Calculated properties

formula & case & theory & remark & q(E_F = E_VBM), a-In2O3 [e] & q at E_F = E_CBM of amorphous In2O3 [e] \\
\hline
O vacancy with added NH near the a-HfO2/a-In2O3 interface & 0.0 Å deep in a-HfO2, measured from interface 1 & TASK & one site in one model; shallow levels aren't counted; the passivant doesn't stay bonded at the defect; includes a wider rearrangement of the stack; its depth differs with its charge & 4 & 0.00 \\